Simulation summary

According to RPBE, MoSiC₂ (R3m) (remark: doubtful: it includes the strain energy of another functional's geometry) has a formation energy of 0.24 eV per atom.
According to r2SCAN, KNa₂SbS₄ (I4̄2m) has a formation energy of -1.00 eV per atom.